gallium mononitride (GaN), pair made of Mg substituting for Ga and Mn substituting for Ga, charge -1, spin 2, about Cs symmetry, nucleus: Ga with 4 N at 1.92 to 1.95 Å, 3.21 Å from the atom with the most spin, mean of 2 alike
functional: r2SCAN on HSE06 geometries
⁶⁹Ga nuclear quadrupole coupling eQV_zz/h: -4.10 MHz
net spin within the atom's Voronoi cell: 0.013 electrons

amorphous GaZnO_x (Ga/Zn = 1/5), Zn atom (bonded to 4 O; 3.53 Å from the defect) at interstitial H (charge +1; as a hydroxyl; nearest metals Zn at 2.4 Å, Zn at 2.4 Å, Zn at 2.5 Å, Zn at 2.5 Å and Zn at 2.7 Å)
functional: HSE06 on r2SCAN geometries
remark: such values missed their lab check; a learned potential made the glass
QCC C_Q for Zn-67: 32.5 MHz

aminated monoclinic HfO2(001), with 3.8 bridging NH2 and 3.8 bridging OH per nm², surface O atom (bonded to H and 2 Hf; donating an H bond to F; 0.4 Å below the adsorbate-free surface's top heavy atom) beside reacted MoF6 (split into F5Mo (on O) and F (on Hf)), coverage 0.95 per nm²
functional: r2SCAN+rVV10
remark: the surface is metastable, as it has a lower form; other products may be lower
O–H bond length: 0.98 angstrom
shortest O–Hf bond: 2.06 angstrom
maximum bond distance r_max(O–Hf): 2.12 angstrom
d(H···F) of the donated H-bond: 1.68 angstrom

InAl3P4 (space group P-43m), B interstitial defect, ordered phase of the alloy
functional: G0W0@r2SCAN + r2SCAN relaxation energies
remark: a lower state may be missing; a charge may not be stable; the host's gap may be too narrow; not converged with the cell's size; not checked against measurements
transition level ε(2+/+) measured from the VBM: 0.49 eV

V_O defect in amorphous In-Ta oxide, In/Ta = 5/1, Fermi level at the conduction band edge, relative to ½O2
functional: HSE
remark: a learned potential made the glass; not checked against measurements; single trapped electrons weren't searched, and may be lower in hybrids
formation energy spread (1σ) over sites at charge +2: 0.82 eV

aluminium nitride (AlN), pair made of Hf substituting for Al and a H interstitial defect, charge +1, spin 1/2, about Cs symmetry, nucleus: Al with 4 N at 1.88 to 1.90 Å, 3.91 Å from the atom with the most spin, mean of 2 alike
functional: PBEsol on HSE06 geometries
remark: this charge is never the stable one
net spin within the atom's Voronoi cell: 0.014 electrons

bare monoclinic ZrO2(-111), reaction SiH3(NiPr2) → SiH3* + NiPr2* (dissociative adsorption), 1.33 nm² cell
functional: HSE06-D3(BJ)//r2SCAN+rVV10
remark: not checked against measurements
binding energy of the reactant to the surface (negative if bound): -1.57 eV
ΔE from reactants at infinite separation to product: -1.67 eV
energy of reaction from the separated reactants to the product, minimized over the sites tried: -1.77 eV

reaction Al(C2H5)2(dmap)* → Al(C2H5)(dmap)* + C2H5* on Al-terminated Ni2Al3(10-11), dmap: 1-dimethylamino-2-propoxide
functional: rev-vdW-DF2
remark: this method puts whole depositions too far uphill
ΔE_rxn (species adsorbed separately): -0.62 eV